Computed values

We ran HSE on the (111) surface of cubic Ag2O in Pn-3m (5.4 Å film) and found that its calculated band gap is 1.6 eV. In the lab, bulk Ag2O (Pn-3m) shows a band gap of 1.2 eV (approximate value).

We ran GGA-PBEsol on Ti2TaNbO8 in Pm and found that its density is 6.227 g/cm³, its mean distance to the nearest neighbour is 1.968 Å, its lattice constant a is 4.727 Å, its lattice constant b is 2.962 Å, its lattice constant c is 9.476 Å and its β of the conventional cell is 90.04 °.

We ran GGA-PBE on Ga_{Zn} (site 2 of 2) in ordered Mg0.5Zn0.5O in P3m1 (x_Ga = 12.5%) and found that its lattice constant a is 3.303 Å, its lattice constant c is 10.48 Å, its mean distance from the doped site to its 4 nearest neighbours is 1.925 Å and its change in volume per atom is 0.739 %.

When N substituting for O in WO3 in Pm-3m (1 in 24) is calculated with RPBE, the net spin moment of the cell is 1 μB and the largest spin moment on one atom is 0.455 μB.

We ran r²SCAN on Ti_{Al} (next to 1 Ag and 11 Al) in AgAl5 in P2/m (sublattice concentration 1/30) (remark: doubtful: it includes the strain energy of another functional's geometry) and found that its substitution energy is -0.9 eV.

When V_{Al} (q = 0) in a sheet of AlN (32-atom supercell, Al-rich conditions) is calculated with GGA-PBE, the formation energy is 9.9 eV.

We ran LDA on KRbSn2O3 in R-3m and found that its calculated band gap is 0.8 eV.

We ran r²SCAN on CsKAgGaF6 in F-43m (remark: doubtful: it includes the strain energy of another functional's geometry) and found that its energy of mixing from Cs2AgGaF6 and K2AgGaF6 in the Fm-3m structure is 8.047 meV/atom.

We ran PBE+D3(BJ) on a sheet of 4Hb-TaSe2 in P63/mmc (1 layer) and found that its formation energy is -0.7 eV/atom.

When the CoCu (11-20) surface in P-6m2 (4.9 Å thick film) is calculated with GGA-PBE, the density of states within about 0.2 eV of the Fermi level is 1.025 states/eV per atom, the spin polarisation near the Fermi level is -68.81 % and the largest spin moment on one atom is 1.879 μB.

We ran GGA-PBE on the (001) surface of Ta2NbGe6 in C222 (6.8 Å film) and found that its work function is 4.4 eV.

When the ordered PbS0.5Se0.5 (110) surface in P4mm (18.4 Å thick film) is calculated with r²SCAN, the ionization potential is 4.6 eV.

When SnPtS2Se2 in P2/m is calculated with PBE+D3(BJ), the formation energy is -0.5 eV/atom.

When Pd_{S} (q = 0) (site 3 of 3) in Ta2PdS6 in C2/m (27 atoms/cell) is calculated with rev-vdW-DF2, the mean outward shift of the defect site's first shell of neighbours is 0.024 Å and the largest shift of a host atom is 0.148 Å.

We ran AM05 on Ti_{Hf} (q = 0) in HfTi2 in P-3m1 (24-atom supercell, Ti-rich conditions) (remark: doubtful: it includes the strain energy of another functional's geometry) and found that its formation energy is 0.1 eV.

We ran SevenNet-l3i5 (machine-learned potential) on TaWCo6 in P-6m2 and found that its shear modulus (Hill average) is 76.28 GPa, its Young's modulus (Hill average) is 210.4 GPa, its elastic constant C11 is 402.8 GPa, its elastic constant C12 is 249.4 GPa, its elastic constant C13 is 212.4 GPa and its elastic constant C33 is 453.4 GPa.